DFT results

Compound, Symmetry, System, Functional, Remark, Result, experimental value
zinc-blende cadmium sulfide, -, "(110) slab, 6.3 Å film", PBE, -, mean NN distance 2.502 Å; film thickness t from the outermost nuclear positions 4.437 Å; min. internuclear distance 2.476 Å, -
Al, Fm-3m, -, optB88-vdW, -, Poisson's ratio νH in the Hill approximation 0.373; polycrystalline longitudinal sound velocity 5.949 km s⁻¹; transverse elastic wave velocity in the polycrystal 2.677 km s⁻¹; elastic Debye temperature θD 351.9 K, "Poisson's ratio = 0.34 (bulk), longitudinal speed of sound = 6.42 km/s (approximate), transverse speed of sound = 3080 m/s (mean value), Debye temperature = 395 K (approximate value)"
tetragonal Ba₂TiMnSb₄, I4̄m2, "(100) slab, 11.1 Å film", PBE, doubtful, magnetic moment per atom 0.5 μ_B/atom, -
monoclinic ScCu₂AlO₄, C2/m, -, PBEsol, -, lattice constant a 11.41 Å; b-axis lattice constant 3.025 Å; cell length c 5.293 Å, -